First-principles data

AlNaAsH (space group P6$_3$mc, No. 186) by PBEsol -> lattice constant a 3.982 Å, lattice constant c 10.77 Å, density 2.828 g/cm³, mean distance to the nearest neighbour 2.059 Å
Sn$_2$GeSiN$_4$ (space group I$\bar{4}$2m, No. 121) by SCAN -> volume 13 Å³/atom